RPBE//rev-vdW-DF2 run on reaction Cu(hfac)* + H* → Cu* + Hhfac* on Cu(111), Hhfac: hexafluoroacetylacetone (enol), hfac: hexafluoroacetylacetonate (remark: this method puts whole depositions too far uphill) finished: reaction energy with each species adsorbed separately = 0.69 eV
rev-vdW-DF2 run on *CO2 → *CO + *O on the N/Ti-terminated TiN(100) facet (remark: not checked against measurements) finished: reaction energy with each species adsorbed separately = 0.19 eV
optB88-vdW//r²SCAN+rVV10 run on clean (110) facet of W, reaction SiMe2(C2H4CF3)(NMe2) → C7H15F3NSi* + H* (by C-H scission; SiMe2(C2H4CF3)(NMe2) = (dimethylamino)dimethyl(3,3,3-trifluoropropyl)silane), 1.13 nm² surface unit cell (remark: not checked against measurements) finished: reaction energy from the separated reactants to the adsorbed products, with the surface annealed = -2.06 eV
rev-vdW-DF2//r²SCAN+rVV10 run on a-Al2O3 with an OH site density of 7.2 sites/nm², reaction triazole* → triazole at a full inhibitor layer of 1,2,4-triazole (bound by triazole + OH* → C2H2N3* + H2O; 2.7 per nm²), 1.11 nm² surface unit cell (remark: r2SCAN+rVV10 missed its lab check on layers' densities and losses; one patch of a glass that a learned potential made; the slab has a lower form) finished: reaction energy to the adsorbed products = 0.66 eV, energy of reaction to the separated products = 1.79 eV, energy of desorption of the volatile product = 1.14 eV
RPBE//rev-vdW-DF2 run on reaction Ni(iPr-amd)2* + H* → Ni(iPr-amd)* + HiPr-amd* on Ni/Si-terminated NiSi(111), HiPr-amd: N,N'-diisopropylacetamidine, iPr-amd: N,N'-diisopropylacetamidinate (remark: this method puts whole depositions too far uphill) finished: reaction energy with each species adsorbed separately = -2.68 eV
RPBE//rev-vdW-DF2 run on CH2CHCH* + O* → CH2CHC* + OH* step on the (0001) surface of Ru (remark: not checked against measurements) finished: reaction energy with each species adsorbed separately = 0.33 eV
HSE06-D3(BJ)//r²SCAN+rVV10 run on MgF2(110), ligand transfer F* + Hacac → acac* + HF, which hands acac to a top Mg atom (originally bonded to 5 F), 1.58 nm² cell (remark: not checked against measurements; the product has a lower form) finished: reaction energy at infinite separation of both reactants and products = 0.42 eV, E_des(product) = 0.33 eV
optB88-vdW//r²SCAN+rVV10 run on clean (110) facet of Mo, reaction BuCHCH2 → C6H11* + H* (by C-H scission; BuCHCH2 = 1-hexene), 1.12 nm² surface unit cell (remark: not checked against measurements) finished: reaction energy from the separated reactants to the adsorbed products = -2.38 eV
RPBE//rev-vdW-DF2 run on elementary step CHNH* + * → CNH* + H* on Ir(111) (remark: not checked against measurements) finished: reaction energy with each species adsorbed separately = -0.06 eV
HSE06-D3(BJ)//r²SCAN+rVV10 run on model native oxide of W: a-WO3, 4.1 OH nm⁻², reaction MoCl5 → MoCl4* + Cl* at a full inhibitor layer of bis(dimethylamino)dimethylsilane (bound by SiMe2(NMe2)2 + 2 H* → SiC4H13N* + C2H7N; 2.0 per nm²), 1.46 nm² surface unit cell (remark: not checked against measurements; a product has no bond to the surface, and might desorb; one patch of a glass that a learned potential made; other bonds change too; the reference layer relaxed to a lower form) finished: reaction energy from the separated reactants to the adsorbed products = -1.50 eV
r²SCAN+rVV10 run on a-SiO2 with an OH site density of 4.1 sites/nm², reaction O-H* + BuCHCH2 → O-(BuCHCH2·H)* (BuCHCH2 = 1-hexene), 1.45 nm² surface unit cell (remark: not checked against measurements; one patch of a glass that a learned potential made; the slab has a lower form) finished: reaction energy from the separated reactants to the adsorbed products, with the surface annealed = -1.18 eV
RPBE//rev-vdW-DF2 run on the reaction TiBr4* + Si* → TiBr3* + SiBr* on Si-terminated C49-TiSi2(021) (axes a < c < b) (remark: this method puts whole depositions too far uphill; the surface itself rearranges) finished: reaction energy with each species adsorbed separately = -0.56 eV
rev-vdW-DF2 run on the reaction CH3N(CH2)CH2CN(CH3)CH3* → CH3N(CH)CH2CN(CH3)CH3* + H* on Ni(111) (remark: not checked against measurements) finished: reaction energy with each species adsorbed separately = 0.05 eV
rev-vdW-DF2 run on bond scission in CH3C(C)(CH2)NH2* to give CH3C(C)CH2* and NH2* on a β-Mo2N(001) slab terminated by Mo and N atoms (remark: not checked against measurements) finished: reaction energy with each species adsorbed separately = -0.51 eV
r²SCAN+rVV10 run on Si30C10O55H30 model of organosilicate glass (SiCOH) with a methyl-to-silicon ratio of 1:3, reaction Si-O + HF → Si-F + H-O of one molecule with one Si-O bond, one typical bond, r = 1.6 Å, θ(Si–O–Si) = 164°, nearest neighbors of attacked Si: 4 O, of leaving O: 2 Si (remark: this method missed its lab check on reaction energies; the glass is a bond-switching model) finished: reaction energy relative to the gas-phase molecule and the pristine glass (negative = exothermic) = -0.11 eV
rev-vdW-DF2//r²SCAN+rVV10 run on (111)-oriented aluminum with a clean surface, etch step CCl4(g) → CCl3 (near the surface, with no covalent bond to it) + Cl (on 1 Al) (CCl4 breaking its C-Cl bond), surface unit cell of 1.10 nm² (remark: not checked against measurements; the path was followed in a higher electronic state) finished: reaction energy from the separated reactants to the product = -0.96 eV
ωB97M-V//r²SCAN+rVV10 run on hydroxylated m-ZrO2(-111) surface (4.5 bridging OH/nm²), reaction C3H9Si* + H2O → C3H10OSi + H* at a full inhibitor layer of (dimethylamino)trimethylsilane (bound by SiMe3(NMe2) + H* → SiC3H9* + C2H7N; 3.0 per nm²), 1.33 nm² surface unit cell (remark: r2SCAN+rVV10 missed its lab check on layers' densities and losses) finished: reaction energy from the separated reactants to the adsorbed products = -0.24 eV, reaction energy including product desorption, relative to the separated reactants = 0.83 eV, energy of desorption of the volatile product = 1.07 eV
RPBE//rev-vdW-DF2 run on reaction AlH(EtCp)* → Al(EtCp)* + H* on Al-terminated RuAl(100) (remark: this method puts whole depositions too far uphill) finished: reaction energy with each species adsorbed separately = 0.44 eV
rev-vdW-DF2 run on *SiH4 → *SiH3 + *H on t-MoSi2(112) (tetragonal phase, Si-terminated) (remark: not checked against measurements) finished: reaction energy with each species adsorbed separately = -1.08 eV
HSE06-D3(BJ)//r²SCAN+rVV10 with a CCSD(T) cluster correction run on Si(110) surface with its remaining dangling bonds terminated by H, reaction GeH2(g) → GeH2* (addition to dangling bonds; the Ge atom bridges the two sites) at two bonded surface atoms (bare Si and bare Si), surface cell area 1.25 nm² (remark: not checked against measurements) finished: reaction energy relative to the separated reactants = -2.69 eV
optB88-vdW//rev-vdW-DF2 run on MoO2Cl2_ads → MoO2Cl_ads + Cl_ads on silicon-terminated Mo3Si(110) (remark: this method puts whole depositions too far uphill) finished: reaction energy with each species adsorbed separately = -0.12 eV
HSE06-D3(BJ)//r²SCAN+rVV10 run on a-HfO2 with an OH site density of 6.7 sites/nm², reaction [CHO2]* + HfCl4 → Cl* + [CHO2]HfCl3* at a full inhibitor layer of HCOOH (bound by HCOOH + OH* → CHO2* + H2O; 6.7 per nm²), less one molecule per cell,, 1.19 nm² surface unit cell (remark: not checked against measurements; in the adsorbed product the ligand only bridges to the surface; one patch of a glass that a learned potential made; other bonds change too) finished: reaction energy from the separated reactants to the adsorbed products = -1.35 eV
r²SCAN+rVV10//rev-vdW-DF2 run on elementary step Al(CH3CH(CH2)CH3)F2* ⟶ AlF2* + CH3CH(CH2)CH3* on Al/Rh-terminated RhAl(110) (remark: this method puts whole depositions too far uphill) finished: reaction energy with each species adsorbed separately = 0.08 eV
rev-vdW-DF2//r²SCAN+rVV10 run on bare AlN(10-10) slab, etch step SOCl2(g) → Cl (on 1 Al) + SOCl (on 1 Al and 1 N) (SOCl2 breaking its S-Cl bond), 0.93 nm² supercell (remark: not checked against measurements) finished: reaction energy from separated reactants to product = -4.51 eV
optB88-vdW//r²SCAN+rVV10 run on Cu2O(100) with 5.6 bridging OH per nm² (a model of copper's native oxide), reaction O-H* + WF6 → O-WF5* + HF, 1.43 nm² cell (remark: not checked against measurements) finished: reaction energy from the separated reactants to the adsorbed products = -1.37 eV, reaction energy including product desorption, relative to the separated reactants = -0.80 eV, energy of desorption of the volatile product = 0.56 eV
optB88-vdW//rev-vdW-DF2 run on the reaction CH3O* → CH3* + O* on Ru/Si-terminated CsCl-type RuSi(110) (remark: not checked against measurements) finished: reaction energy with each species adsorbed separately = -0.11 eV
rev-vdW-DF2 run on the reaction CH3N* → CH3* + N* on Si-terminated tetragonal WSi2(112) (remark: not checked against measurements) finished: reaction energy with each species adsorbed separately = -0.79 eV
rev-vdW-DF2//r²SCAN+rVV10 run on a-Si3N4 with 4.3 NH2/nm² and 4.3 NH/nm², reaction N-H* + AlMe2(OiPr) → N-AlMe2* + iPrOH (AlMe2(OiPr) = isopropoxodimethylaluminium), 1.16 nm² surface unit cell (remark: not checked against measurements; its edge-sharing tetrahedra may be unusually reactive; one patch of a glass that a learned potential made; the slab has a lower form) finished: reaction energy from the separated reactants to the adsorbed products = -1.45 eV, reaction energy including product desorption, relative to the separated reactants = -0.60 eV, energy of desorption of the volatile product = 0.84 eV
rev-vdW-DF2 run on reaction Ni(cyclo[CCHCHCHCH])(NO)* → Ni(NO)* + cyclo[CCHCHCHCH]* on Ni-terminated δ-Ni2Si(100) (axes b < a < c) (remark: this method puts whole depositions too far uphill) finished: reaction energy with each species adsorbed separately = 0.06 eV
optB88-vdW//rev-vdW-DF2 run on formation of surface-bound Al(CH3)2 and acac fragments from Al(acac)(CH3)2 adsorbed on the Al/Ir-terminated (110) facet of IrAl, acac: acetylacetonate (remark: this method puts whole depositions too far uphill; a bond is so stretched that an adsorbate may be little more than its pieces) finished: reaction energy with each species adsorbed separately = 0.70 eV
RPBE//rev-vdW-DF2 run on reaction Cu(Me-amd)* → Cu(CH3NC(CH3)NCH2)* + H* on Al-terminated θ-CuAl2(001), Me-amd: N,N'-dimethylacetamidinate (remark: this method puts whole depositions too far uphill) finished: reaction energy with each species adsorbed separately = 0.26 eV
RPBE//rev-vdW-DF2 run on CH_ad → Cad + H_ad on the (211) surface of Rh (remark: not checked against measurements) finished: reaction energy with each species adsorbed separately = -0.11 eV